Crystal; Space group; System; Theory; Remark; Result; experimental value
rock-salt TiN; Fm-3m; -1.5% biaxial strain in the (001) plane; LDA; -; "DOS near EF (about ±0.2 eV) 0.374 states/eV per atom; mean Fermi speed 7.712 10⁵ m/s; energy difference ΔE with respect to the unstrained lattice 10.58 meV atom⁻¹; mean in-plane stress (negative in compression) -12.94 GPa"; -
Co1 Hg1 O4 Pt2; P2/m, #10; -; r²SCAN; doubtful; DOS near EF (about ±0.2 eV) 0.491 states/eV per atom; -
In1 Sb1 Te3; Immm, #71; under an applied pressure of 6 GPa; SCAN; doubtful; DOS near EF (about ±0.2 eV) 0.327 states/eV per atom; -
Au1 Cu1; P6_3/mmc, #194; -; PBE; -; DOS near EF (about ±0.2 eV) 0.265 states/eV per atom; -
CoNi3GeSi3; Pm; on the lattice of PdNi3GeSi3; PBEsol; -; DOS near EF (about ±0.2 eV) 0.320 states/eV per atom; -
In3 Sn3 Sr1 Zr1; P4mm, #99; -; PBE; -; DOS near EF (about ±0.2 eV) 0.560 states/eV per atom; -
theta-CuGa2; P4/mmm; -2.25% biaxial strain in the (001) plane; vdW-DF-cx; -; "DOS near EF (about ±0.2 eV) 0.258 states/eV per atom; mean Fermi speed 11.20 10⁵ m/s; mean in-plane stress (negative in compression) -3.768 GPa"; -
CaCdPb; P-62m; +1% uniaxial strain along [1-100]; PBEsol; -; "DOS near EF (about ±0.2 eV) 0.204 states/eV per atom; energy difference ΔE with respect to the unstrained lattice 0.414 meV atom⁻¹; tension-positive uniaxial stress 0.513 GPa"; -
Ag1 Co4 Rh1; P-6, #174; -; PBE; -; "DOS near EF (about ±0.2 eV) 0.835 states/eV per atom; DOS spin polarization near EF -68.45 %; largest atomic spin magnetic moment 1.792 μ_B"; -
CsCl-type ScRu; -; +1.5% biaxial strain parallel to (001); PBEsol; -; "DOS near EF (about ±0.2 eV) 0.946 states/eV per atom; mean Fermi speed 5.027 10⁵ m/s; energy difference ΔE with respect to the unstrained lattice 6.135 meV atom⁻¹; mean in-plane stress (negative in compression) 4.208 GPa"; -
CsMoO3; Pm-3m; -; LAK; doubtful; DOS near EF (about ±0.2 eV) 0.238 states/eV per atom; -
Cu6PdSn; P4/mmm; -; PBE; -; DOS near EF (about ±0.2 eV) 0.334 states/eV per atom; -
high-temperature cubic Ni3Sn; -; -; r²SCAN; -; "DOS near EF (about ±0.2 eV) 0.662 states/eV per atom; mean Fermi speed 4.956 10⁵ m/s"; -
Co1 Ni1 Si2; Pmn2_1, #31; +1% biaxial strain parallel to (001); LDA; -; "DOS near EF (about ±0.2 eV) 0.327 states/eV per atom; energy difference ΔE with respect to the unstrained lattice 2.501 meV atom⁻¹; mean in-plane stress (negative in compression) 3.446 GPa"; -
L12 VPt3; -; -; SCAN; -; "DOS near EF (about ±0.2 eV) 0.812 states/eV per atom; mean Fermi speed 3.496 10⁵ m/s; DOS spin polarization near EF 49.15 %; largest atomic spin magnetic moment 1.653 μ_B"; VPt3 (phase not stated): ordered moment 1 μB (for V, 1.7 K, atomically ordered)
Cu1 O2 Sn1; P4mm, #99; -; LDA; -; "DOS near EF (about ±0.2 eV) 0.448 states/eV per atom; mean Fermi speed 3.268 10⁵ m/s"; -
PtMoSeTe3; P3m1; -; LDA; -; DOS near EF (about ±0.2 eV) 0.427 states/eV per atom; -
Al2 Zn1; P-3m1, #164; under biaxial strain of -3% in the (0001) plane, other dimensions fixed; WC; -; "DOS near EF (about ±0.2 eV) 0.349 states/eV per atom; mean Fermi speed 12.56 10⁵ m/s"; -
Bi2 Pt2 Sr1 Zr1; R3m, #160; +1.5% biaxial strain parallel to (0001); PBE; -; "DOS near EF (about ±0.2 eV) 0.142 states/eV per atom; energy difference ΔE with respect to the unstrained lattice 4.247 meV atom⁻¹; mean in-plane stress (negative in compression) 1.870 GPa"; -
ordered NiSi0.25Ge0.75; Pm, #6; -2.4% biaxial strain parallel to (100); PBEsol; -; "DOS near EF (about ±0.2 eV) 0.270 states/eV per atom; mean in-plane stress (negative in compression) -4.854 GPa"; -
ordered Sn0.25Si0.75; P3m1, #156; at the lattice parameters of GeSi3; LDA; -; DOS near EF (about ±0.2 eV) 0.122 states/eV per atom; -
F6 Mn1 Pb1; P4/mmm, #123; at the lattice parameters of HgPbF6; PBE+D3(BJ); -; "DOS near EF (about ±0.2 eV) 0.166 states/eV per atom; DOS spin polarization near EF 29.64 %; largest atomic spin magnetic moment 3.460 μ_B"; -
Ag3 Al3 Cu4; P3m1, #156; +4.5% biaxial strain parallel to (0001); PBE+SOC; -; DOS near EF (about ±0.2 eV) 0.279 states/eV per atom; -
CaPt5; P6/mmm; +2% biaxial strain in the (11-20) plane, other dimensions held; PBEsol; -; "DOS near EF (about ±0.2 eV) 0.623 states/eV per atom; energy difference ΔE with respect to the unstrained lattice 19.82 meV atom⁻¹; mean in-plane stress (negative in compression) 8.471 GPa"; -
Hf1 Se4 Ta1; -; atomically thin sheet, in-plane εxx = εyy = -1%; WC; -; DOS near EF (about ±0.2 eV) 0.347 states/eV per atom; -
hcp Cu; -; under an applied pressure of 9 GPa; PBEsol; -; "DOS near EF (about ±0.2 eV) 0.314 states/eV per atom; mean Fermi speed 10.07 10⁵ m/s"; -
NaCl-type LuTe; -; -; PBE+D3(BJ); -; "DOS near EF (about ±0.2 eV) 0.531 states/eV per atom; mean Fermi speed 8.429 10⁵ m/s"; -
WMo; Cmmm; -; AM05; -; "DOS near EF (about ±0.2 eV) 0.543 states/eV per atom; mean Fermi speed 7.561 10⁵ m/s"; -
gamma''-FeN; -; under uniaxial strain of -0.8% in the [110] direction; r²SCAN; -; "DOS near EF (about ±0.2 eV) 0.538 states/eV per atom; mean Fermi speed 4.143 10⁵ m/s"; -
P2 Zr1; P6/mmm, #191; -; LAK; -; "DOS near EF (about ±0.2 eV) 0.513 states/eV per atom; mean Fermi speed 7.708 10⁵ m/s"; -
C1 N2 Nb4 Ta2; C2, #5; under uniaxial strain of -1% in the [001] direction; PBEsol; -; "DOS near EF (about ±0.2 eV) 0.321 states/eV per atom; energy difference ΔE with respect to the unstrained lattice 1.613 meV atom⁻¹; tension-positive uniaxial stress -3.813 GPa"; -
Fe4 Pb1 Si3; R3, #146; at the lattice parameters of Fe4GeSi3; PBE; -; DOS near EF (about ±0.2 eV) 0.883 states/eV per atom; -